Calculated properties

Crystal  Space group  System  Functional  Remark  Result
InTlAsBr  Fmmm  +3% (001) biaxial strain, out-of-plane dimension fixed  DFT (PBE)  doubtful  DOS within ~0.2 eV of E_F 0.138 states/eV per atom
RhTe2  Pnnm  -0.5% uniaxial strain along [010]  DFT (PBE)  doubtful: the average over energy may be far from the value at the Fermi level itself, and can even change the other way  DOS within ~0.2 eV of E_F 0.765 states/eV per atom
LiBSe2  P3m1  using the LiBS2 cell parameters  DFT (LDA)  -  DOS within ~0.2 eV of E_F 0.179 states/eV per atom; mean magnitude of the group velocity on the Fermi surface 3.182 10⁵ m/s
GaInNSb  Pmc21  +2% [001] uniaxial strain  DFT (PBEsol)  -  DOS within ~0.2 eV of E_F 0.132 states/eV per atom; total energy per atom referenced to zero strain 3.093 meV/atom; axial stress under uniaxial loading (tensile positive) 2.372 GPa
Ni3Ru3WTi  Pmm2  +4.5% biaxial strain parallel to (100)  DFT (PBE)  -  DOS within ~0.2 eV of E_F 1.022 states/eV per atom; total energy per atom referenced to zero strain 34.09 meV/atom; direction-averaged in-plane stress σ_ip (positive for tension) 8.190 GPa
Sn4IrPd3La2  P4mm  -  DFT (r2SCAN)  -  DOS within ~0.2 eV of E_F 0.543 states/eV per atom
Co2PdPtCu4  P4mm  +0.75% biaxial strain in the (001) plane  DFT (PBE)  -  DOS within ~0.2 eV of E_F 0.752 states/eV per atom; spin polarization near E_F -51.54 %; largest atomic spin magnetic moment 1.789 Bohr magnetons; total energy per atom referenced to zero strain 0.615 meV/atom; direction-averaged in-plane stress σ_ip (positive for tension) 1.074 GPa
PtIrMo6  Pm-3  -  DFT (PBE)  -  DOS within ~0.2 eV of E_F 1.210 states/eV per atom